Computed values

harmonic transition-state theory on optB88-vdW//rev-vdW-DF2 predicts that the reaction MoCl* → Mo* + Cl* on Mo(110) precovered with 14.3 Si per nm² (1.12 nm² cell) (remark: the same calculation in rev-vdW-DF2 missed its lab check on clean surfaces' barriers; the surface itself rearranges; the barrier may be too high, as the path starts above the reactants' lowest state) has a log10 of the forward rate constant in s⁻¹ (200 °C) of 5.1, a log10 of the forward rate constant in s⁻¹ (300 °C) of 6.4, a log10 of the forward rate constant in s⁻¹ (400 °C) of 7.2 and a log10 of the backward rate constant in s⁻¹ (300 °C, per site at unit coverages) of 8.0.